Computed values

revPBE run on tremolite Ca₂Mg₅Si₈O₂₂(OH)₂ finished: total (electronic + ionic) dielectric constant = 7 [expt.: static permittivity 7.6 (tremolite)]